When the Zr_Al-Zn_Al complex in 2H-aluminum nitride (charge -1, spin 1/2, about Cs symmetry, nucleus: Zr with 5 N at 1.99 to 2.70 Å, part of the defect and with the most spin) is calculated with HSE (remark: hardly checked against measurements for such a metal; much of the isotropic part may be the PAW potential's error; the isotropic part is numerically unsure by about 3 MHz; the orbital term is left out, and may be large; the isotropic part lacks core polarization), the ⁹¹Zr hyperfine interaction tensor eigenvalue closest to zero is 79.4 MHz, the A(⁹¹Zr) principal value (middle in magnitude) is 80.4 MHz and the largest-magnitude principal value of the ⁹¹Zr hyperfine tensor is 138 MHz.

When La on Zr's site next to a vacancy of O in monoclinic ZrO2 (P21/c) (charge -2, spin 1/2, on the O site with 3 Zr at a mean 2.09 Å, about C1 symmetry, nucleus: Zr with 6 O at 2.16 to 2.46 Å, with the most spin) is calculated with HSE (remark: hardly checked against measurements for such a metal; much of the isotropic part may be the PAW potential's error; the isotropic part is numerically unsure by about 3 MHz; the orbital term is left out, and may be large; the isotropic part lacks core polarization), the ⁹¹Zr hyperfine interaction tensor eigenvalue closest to zero is 0.57 MHz, the A(⁹¹Zr) principal value (middle in magnitude) is -36.2 MHz and the largest-magnitude principal value of the ⁹¹Zr hyperfine tensor is -39.8 MHz.

We ran HSE on the H_i-Ga_Hf complex in HZO (Pc, monoclinic) (polar orthorhombic phase, Hf and Zr in alternate (001) planes, charge +1, spin 1/2, about C1 symmetry, nucleus: Zr with 7 O at 2.04 to 2.28 Å, 2.14 Å from the atom with the most spin) (remark: a lower, rearranged state exists; the isotropic part is numerically unsure by about 3 MHz; the isotropic part lacks core polarization) and found that its ⁹¹Zr hyperfine interaction tensor eigenvalue closest to zero is 6.83 MHz, its A(⁹¹Zr) principal value (middle in magnitude) is 7.57 MHz and its largest-magnitude principal value of the ⁹¹Zr hyperfine tensor is 8.24 MHz.

When the Y_Zr-La_Zr complex in zircon-type ZrSiO4 (charge 0, spin 1, about C1 symmetry, nucleus: Zr with 8 O at 2.05 to 2.30 Å, 2.12 Å from the atom with the most spin) is calculated with HSE (remark: the defect's images may have set the spin's place; the isotropic part is numerically unsure by about 3 MHz; the isotropic part lacks core polarization), the ⁹¹Zr hyperfine interaction tensor eigenvalue closest to zero is 5.03 MHz, the A(⁹¹Zr) principal value (middle in magnitude) is 5.28 MHz and the largest-magnitude principal value of the ⁹¹Zr hyperfine tensor is 5.88 MHz.

We ran HSE on Lu on Hf's site next to Zr on Hf's site in monoclinic HfO2 (P21/c) (charge 0, spin 1/2, about C1 symmetry, nucleus: Zr with 7 O at 2.01 to 2.27 Å, part of the defect, 3.8 Å from the atom with the most spin) (remark: the isotropic part is numerically unsure by about 3 MHz; the isotropic part lacks core polarization) and found that its ⁹¹Zr hyperfine interaction tensor eigenvalue closest to zero is 0.18 MHz, its A(⁹¹Zr) principal value (middle in magnitude) is 0.40 MHz and its largest-magnitude principal value of the ⁹¹Zr hyperfine tensor is 0.46 MHz.